formula	space group	system	observed	method	remark	result
Cd2Hg3SeTe4(100) surface	Imm2	t_film = 9.1 Å	-	PBE	-	ionization potential 5.18 eV
ZrTiSi2	Pmc21	(010) surface, 5.1 Å film	-	LDA	-	electronic density of states near the Fermi level (within about 0.2 eV) 1.169 states/eV per atom
In2SSe	Cm	sheet, 2-layer slab	-	PBE+D3(BJ)	-	mean nearest-neighbour distance 2.578 Å; thickness d from the bottommost to the topmost atom 13.72 Å; mean interlayer d-spacing 8.220 Å
SSeZr	R3m	sheet, 3-layer slab	-	r2SCAN	doubtful	ionization potential 6.60 eV
LiInO2	R-3m	(11-20) surface, 4.8 Å film	-	r2SCAN	-	ionization potential 5.28 eV
GePt2Si	Pmn21	-	-	LDA	-	cell volume per atom 15.2 Å³/atom
CHfNZr(11-20) surface	R3m	t_film = 4.9 Å	-	PBEsol	-	work function 3.46 eV
GeSi2Sn(11-20) surface	R3m	hydrogen-terminated film, 6.1 Å thick	-	HSE06	-	computed bandgap 2.14 eV
S6Sn2Ti	C2/m	sheet, 2-layer slab	-	PBE+D3(BJ)	-	mean nearest-neighbour distance 2.500 Å; thickness d from the bottommost to the topmost atom 8.805 Å; mean interlayer d-spacing 5.739 Å
O6PbSrTiZr	Pmm2	-	-	MACE-MPA-0+D3(BJ) (machine-learned potential)	doubtful: the cell and its end members may not have kept one structure	excess enthalpy over a mechanical mixture of P4mm SrPbTi2O6 and P4mm SrPbZr2O6 3.940 meV/atom
IrSn2(111) surface	Fm-3m	t_film = 3.7 Å	-	r2SCAN	-	work function 4.38 eV
CdZn3S3Se	R3m	Sb substituting for Cd, 1 in 4	-	HSE06@PBE	-	computed max. energy gap near EF 1.192 eV; computed HOMO-LUMO energy gap ΔEHL 0.807 eV; total spin moment per cell 1 μ_B; maximum atom-resolved spin moment 0.227 μ_B
Mo2S2SeTe	P3m1	Bi substituting for Te (Bi(Te)), site fraction 1/4	-	LDA	doubtful: it includes the strain energy of another functional's geometry	substitution energy E_sub 1.19 eV
Si5Ge7N16	P1	C substituting for N (site 10 of 16), 1 in 16	-	SevenNet-0 (machine-learned potential)	-	substitution energy E_sub 2.77 eV
GaInS2	-	neutral vacant Ga site (Va(Ga)) in a sheet, 36 atoms per supercell	-	PBEsol	doubtful	work function 6.16 eV
As4Ga3In3P2	C222	-	-	r2SCAN	doubtful: it includes the strain energy of another functional's geometry	formation energy per atom -0.40 eV/atom
HfSi8Ti2Zr	Cm	Sb substituting for Si (Sb(Si)) (site 5 of 6), site fraction 1/16	-	LDA	-	electronic density of states near the Fermi level (within about 0.4 eV) 0.350 states/eV per atom
S3W	P4/ncc	sheet, 2-layer slab	-	PBE+D3(BJ)	-	ionization potential 5.84 eV
NbMoN2	P-6m2	Mn substituting for Mo, 1 in 9	-	r2SCAN	-	electronic density of states near the Fermi level (within about 0.4 eV) 0.365 states/eV per atom; spin polarization P close to the Fermi level -1.10 %; total spin moment per cell 4.175 μ_B; maximum atom-resolved spin moment 3.898 μ_B
wurtzite AlN(10-10) surface	-	t_film = 5.4 Å	AlN (P63mc): ionisation energy = 9.5 eV (air-exposed epitaxial film, unchanged after sputter and anneal, synchrotron ARUPS)	PBEsol+D3(BJ)	-	ionization potential 5.78 eV
GeSi2(001) surface	C2/c	hydrogen-terminated film, 6.5 Å thick	-	BLYP	-	ionization potential 4.54 eV
NbSi2	P3112	Ta substituting for Nb (Ta(Nb)), site fraction 1/9	-	r2SCAN	-	a-axis lattice constant 4.791 Å; length of lattice vector c 6.576 Å; doped-site bond distance d_avg, averaged over the 10 nearest neighbours 2.706 Å; volumetric strain based on volume per atom -0.083 %
rock salt NTi	-	-	-	WC	-	electronic density of states near the Fermi level (within about 0.2 eV) 0.390 states/eV per atom; average Fermi velocity 7.508 10⁵ m/s
LaNiBP	P4/nmm	-	-	MACE-MPA-0 (machine-learned potential)	-	stiffness matrix element C44 19.72 GPa
CTaTi(110) surface	Imma	t_film = 4.3 Å	-	PBE	doubtful: it includes the strain energy of another functional's geometry	surface formation energy 2.08 J/m2
NiSiTi(110) surface	F-43m	t_film = 7.8 Å	-	PBEsol	-	electron affinity (EA) 4.02 eV
ThCr2Si2-type As2LaPd2(100) surface	-	t_film = 4.3 Å	-	PBE	-	mean nearest-neighbour distance 2.592 Å; distance between the top and bottom atomic planes of the slab 3.344 Å; shortest interatomic distance 2.487 Å
Br2ClNi2P	Pmm2	sheet, 1L	-	PBE+D3(BJ)	-	mean nearest-neighbour distance 2.343 Å; thickness d from the bottommost to the topmost atom 5.298 Å; a-axis lattice constant 3.466 Å; unit-cell parameter b 4.663 Å
C54 Si2Ti(001) surface	Fddd	t_film = 4.3 Å	Si2Ti (Fddd): work function = 3.95 eV	PBEsol	-	work function 4.07 eV
chalcopyrite AgInSe2(110) surface	I-42d	t_film = 6.4 Å	-	r2SCAN+D3(BJ)-ATM	-	electron affinity (EA) 4.14 eV
Bi2GeTe4	-	neutral Te-on-Bi antisite defect (Te(Bi)) in a sheet, pure-element reservoirs, 28-atom supercell	-	PET-OMat-S (machine-learned potential)	-	E_f 1.07 eV
Al8C4OS3	R3m	-	-	MACE-MPA-0 (machine-learned potential)	-	GH 49.42 GPa; VRH-averaged elastic modulus E 125.1 GPa; stiffness matrix element C11 219.1 GPa; stiffness matrix element C12 89.14 GPa; stiffness matrix element C13 31.43 GPa; stiffness matrix element C33 118.9 GPa